r2SCAN+rVV10 gives cubic RbI(100) on a rhombohedral Cs₂O(0001) substrate an ideal work of separation (W_sep) of 0.167 J m⁻², a shortest nearest-neighbour distance across the interface of 4.09 Å and an interface dipole barrier of 0.153 eV.

HSE06 with spin–orbit coupling predicts that Ge0.90625Sn0.09375/Ge0.875Sn0.125 on Ge(001) has a CBO (Ge₀.₈₇₅Sn₀.₁₂₅ relative to Ge₀.₉₀₆₂₅Sn₀.₀₉₃₇₅) of -0.0190 eV, a VBO (Ge₀.₉₀₆₂₅Sn₀.₀₉₃₇₅ relative to Ge₀.₈₇₅Sn₀.₁₂₅) of -0.0567 eV and a computed energy gap of Ge₀.₉₀₆₂₅Sn₀.₀₉₃₇₅ of 0.459 eV.

r2SCAN meta-GGA predicts that Cd1 In5 O12 Sn2 in #146 has a net spin moment of 0.0 μB per atom.

r2SCAN meta-GGA predicts that a film of Mo on In₂AsP(001) has an interface energy per unit area of 0.690 J m⁻².

DFT (PBEsol) gives the (1 1 1) surface plane of Er1 Ir2 La1 in #123 a work function of 3.1 eV.

r2SCAN+rVV10 predicts that cubic NaCl(100) on a tetragonal Cu₂ZnGeSe₄(001) substrate has an ideal work of separation (W_sep) of 0.364 J m⁻², a shortest nearest-neighbour distance across the interface of 2.53 Å and an interface dipole barrier of -0.742 eV.

r2SCAN+rVV10 with HSE06 band edges gives a GaSe(0001) [P6₃/mmc]/tetragonal BiOBr(001) junction a VBO (GaSe relative to BiOBr) of 2.26 eV and a CBO (GaSe relative to BiOBr) of 1.26 eV.

r2SCAN meta-GGA predicts that Si1 Ti2 in #140 has a net spin moment of 0.0 μB per atom.

r2SCAN+rVV10 with HSE06 band edges predicts that a cubic BaF₂(110)/tetragonal Ba₂ZrO₄(001) junction, lattice match 2 has a VBO (BaF₂ relative to Ba₂ZrO₄) of -3.35 eV and a CBO (BaF₂ relative to Ba₂ZrO₄) of 0.877 eV.

r2SCAN with HSE06 band edges predicts that the a-SiO₂–AuCu interface (remark: a learned potential made the glass; doubtful) has a Schottky barrier Φp of 4.74 eV.

a dielectric-dependent hybrid with spin–orbit coupling gives the NaSbO₃–PbHf₀.₂₅Ge₀.₇₅O₃ heterointerface (substrate: LSAT(001)) (remark: this method failed a lab check: barrier for electrons) a CBO (PbHf₀.₂₅Ge₀.₇₅O₃ relative to NaSbO₃) of 1.19 eV.

r2SCAN+rVV10 gives Cmcm CaTi2O4(001) on P-4m2 Si3Ge(210) [diamond structure (310)] (remark: this method failed a lab check: work of separation) an ideal work of separation (W_sep) of 1.84 J m⁻².

r2SCAN meta-GGA predicts that a film of Sr on CdSe(0001̄) has an interface energy per unit area of -3.63 J m⁻².

r2SCAN meta-GGA predicts that N4 Si2 Zr1 in #164 has an enthalpy of formation of -1.2 eV per atom.

r2SCAN+rVV10 gives cubic ZnS(100) on a tetragonal Sr₂ZnN₂(001) substrate an ideal work of separation (W_sep) of 1.44 J m⁻², a shortest nearest-neighbour distance across the interface of 1.91 Å and an interface dipole barrier of 2.49 eV.

r2SCAN+rVV10 gives hexagonal Mg(0001) on a cubic ScF₃(100) substrate a shortest nearest-neighbour distance across the interface of 1.89 Å and an interface dipole barrier of -0.495 eV.

r2SCAN meta-GGA gives W9Re in P-1 a crystallographic density Dx of 19.35 g/cm^3, an energy relative to competing phases of 14 meV per atom, an E_coh per atom of 7.91 eV per atom and a N(EF) of 0.53 per eV per atom.

DFT (PBEsol) gives Tl2Cu2ZrTiTe6 in C2/m a bulk modulus K of 36 GPa.

r2SCAN+rVV10 with HSE06 band edges gives R-3m NiCl2(0001) on I41/amd ScVO4(100) a VBO (NiCl₂ relative to ScVO₄) of 0.522 eV and a CBO (NiCl₂ relative to ScVO₄) of 0.617 eV.

r2SCAN+rVV10 with HSE06 band edges gives I4/mmm In(110) on F-43m GaSb(100), fit 4 (remark: this method failed a lab check: a barrier's change between two metals on one substrate) a Schottky barrier Φn of 0.604 eV and a Schottky barrier Φp of 0.0104 eV. When In on GaSb is measured, the Schottky barrier for electrons is 0.6 eV (300 K, n-type, highest reported value).

r2SCAN meta-GGA predicts that Ir2 Mg2 Ti1 in #139 has an enthalpy of formation of -0.7 eV per atom.

r2SCAN+rVV10 gives hexagonal Cr₂AlC(0001) on a cubic BAs(110) substrate a shortest nearest-neighbour distance across the interface of 2.03 Å and an interface dipole barrier of -0.267 eV.

r2SCAN+rVV10 with HSE06 band edges predicts that hexagonal Ru(101̄0) on top of α-B₆O(101̄1), lattice match 2 (remark: this method failed a lab check: a barrier's change between two metals on one substrate) has a Schottky barrier Φn of 1.12 eV and a Schottky barrier Φp of 1.68 eV.

r2SCAN+rVV10 gives cubic VN(100) on an AlB2-type YSi₂(101̄0) substrate an ideal work of separation (W_sep) of 1.46 J m⁻², a shortest nearest-neighbour distance across the interface of 1.94 Å and a contact potential of -0.706 eV.